diffusion of O toward the bulk at the Ni/Si-terminated NiSi(010) surface, cell convention b < a < c, the least tightly bound atom in a 5.2 O/nm² overlayer (3 per cell), the others kept adsorbed, most stable site with d ≤ 2.15 Å → most stable site with 2.15 Å ≤ d ≤ 4.3 Å, d the depth by rev-vdW-DF2 (remark: not checked against measurements; a whole plane shifted sideways, so it may depend on the slab's size; metastable, as a structure with a displaced host atom lies lower; the saddle leads to a state with a displaced host atom; not the effective barrier, as the route passes a lower minimum that would trap the atom) => energy of the saddle point relative to the starting site (without zero-point energy) 1.76 eV